DFT results

Task: estimate the r2SCAN+rVV10 shifted to the HSE06 gap result for RbCuCdSe$_2$ (space group No. 67).
Answer: refractive index at 589 nm (along a) 2.39, refractive index at 589 nm (along b) 2.40 and refractive index at 589 nm (along c) 2.38